Calculated properties

- cubic Ba2CrReO6 (#225): SevenNet-l3i5 (machine-learned potential) min. optical phonon freq. at Γ (imag. as negative) 114.0 cm^-1
- tetragonal Co4Al3Fe (#123), biaxially strained by +3% in the (100) plane, cell otherwise fixed: MACE-MPA-0 (machine-learned potential) energy difference ΔE with respect to the unstrained lattice 24.69 meV/atom, direction-averaged in-plane stress σ_ip (positive for tension) 10.49 GPa
- monoclinic InAl5N6 (#8): WC heat of formation -1.4 eV per atom
- rocksalt scandium(III) nitride, biaxially strained by +3% in the (111) plane, cell otherwise fixed: PBE min. optical phonon freq. at Γ (imag. as negative) 216.4 cm^-1
- rhombohedral Ti3HfCN3 (#160), biaxial ε_∥ = +1.5%, (0001) plane: r2SCAN a 3.119 Å, unit cell dimension c 29.72 Å, crystal density 7.485 g cm⁻³, avg. NN distance r_NN 2.168 Å, minimum first-shell distance around N 2.138 Å, longest center-to-vertex distance in the N coordination polyhedron 2.226 Å
- Co2NiSi6 (I4/mmm), -2% uniaxial strain along [110]: PBE volume 13 Å³ per atom
- α-disodium disulfide, biaxial ε_∥ = +2%, (0001) plane: LDA reciprocal of the direction-averaged inverse hole effective mass 1.032 m₀
- hexagonal PbHgSeTe (#186): PET-OMAD-S+D3(BJ) (machine-learned potential) elastic modulus C44 3.60 GPa, Poisson's ratio (Voigt–Reuss–Hill average) 0.361
- cubic Ba4Te3Se (#221): PBEsol (remark: without LO-TO splitting) top zone-centre optical mode 113 cm^-1
- LaSc3N4 (Cmmm): PBE0 calculated band gap 1.4 eV
- Ba3ZrSn2O9 (P4/mmm), +1.2% biaxial strain in the (001) plane: SevenNet-0 (machine-learned potential) energy difference ΔE with respect to the unstrained lattice 3.677 meV/atom, direction-averaged in-plane stress σ_ip (positive for tension) 3.218 GPa
- stishovite (silicon(IV) oxide) (#136): RPBE (remark: doubtful: it includes the strain energy of another functional's geometry) energy relative to anatase -38.81 meV/atom
- monoclinic KMnS2 (#15): PBE maximum site-projected spin moment 1.714 Bohr magnetons
- AlCl3 (C2/m), at 1 GPa: r2SCAN reciprocal of the direction-averaged inverse hole effective mass 1.438 m₀
- TiNbO4 (I-4m2), +2.25% shear strain between [100] and [001]: MACE-MPA-0 (machine-learned potential) energy difference ΔE with respect to the unstrained lattice 0.726 meV/atom, shearing stress 0.846 GPa
- tetragonal GeSiO4 (#113), biaxial ε_∥ = -1.2%, (100) plane: rigid-ion Morse (force field) volume 9 Å³ per atom
- monoclinic InGaAl2P4 (#6): PBE heat of formation -0.5 eV per atom
- MgZnO2 (Cm), Cm order with 44% unlike pairs: PBEsol heat of formation -2.1 eV per atom
- ScAgBr4 (P2/m): LDA (remark: doubtful) electron effective mass m* 1.30 m₀
- hexagonal Ba4Ta2O9 (#176), biaxial ε_∥ = +2.4%, (0001) plane: PBEsol energy difference ΔE with respect to the unstrained lattice 9.015 meV/atom, direction-averaged in-plane stress σ_ip (positive for tension) 3.417 GPa
- MgP2SnS6, sheet, +1.6% biaxial strain in its plane: r2SCAN avg. NN distance r_NN 2.190 Å, thickness t measured between outermost atomic centres 3.318 Å, minimum first-shell distance around S 2.035 Å, longest center-to-vertex distance in the S coordination polyhedron 2.035 Å
- rhombohedral SrAg2Ga (#166): PBEsol volume 24 Å³ per atom
- rhombohedral CuGaOSe (#160), under an applied pressure of 6 GPa: MACE-MPA-0 (machine-learned potential) volume 16 Å³ per atom
- tetragonal BaHfZn2 (#123): r2SCAN Debye temperature from elastic wave velocities 230.1 K